Calculated properties

## Ti3Pd2 [P4/mmm], (110) surface, 4.0 Å film
r2SCAN+rVV10 results
remark: doubtful: it includes the strain energy of another functional's geometry
surface energy per unit area: 2.06 J/m^2

## rhombohedral Ba1 F6 V1 [No. 148]
DFT-r2SCAN results
remark: doubtful
electron band mass: 7.70 mₑ

## monoclinic ordered Sn0.5Ge0.5HfBr6 [No. 12]
r2SCAN+rVV10 results
remark: doubtful
electron band mass: 0.64 mₑ

## cobalt, (0001) slab, t ≈ 10 Å, outermost Co atoms replaced with Ir
MS1 results
WF: 5.27 eV